Simulation summary

freestanding (1̄11)-oriented monoclinic Hf₀.₅Zr₀.₅O₂ (P21/c) thin film with a thickness of 6 cation layers, Hf and Zr in alternate planes, bare, doped with 1 Ce for Hf per 44 Å² cell, dopants in the outermost cation layer
functional: r2SCAN on r2SCAN+rVV10 geometries
remark: not checked against measurements
ΔE_sol per Ce, C1 CeO₂ → m-HfO₂: -0.176 eV per Ce
doping-induced change in the vacuum level difference (dopant-side surface minus opposite surface): -0.43 eV

self-supporting (101)-cut sheet of tetragonal anatase (I41/amd) TiO₂ made up of 6 layers of cations, 2×1 cell, bare, doped with 1 Ce for Ti per 39 Å² cell, dopants in the middle layers
functional: PBEsol on r2SCAN+rVV10 geometries
remark: not checked against measurements
solution energy (taking up fluorite CeO2 and giving off rutile TiO2): 1.903 eV per Ce
unsigned change in vacuum-level step relative to the undoped film: 0.03 eV